{"formula": "hexagonal GaN", "case": "Pd_Ga defect, -1 charge state, spin-1, near-Cs symmetry", "xc": "HSE06", "net spin on all the Ga atoms [electrons]": 0.05, "net spin on all the N atoms [electrons]": 0.74, "net spin on all the Pd atoms [electrons]": 1.21}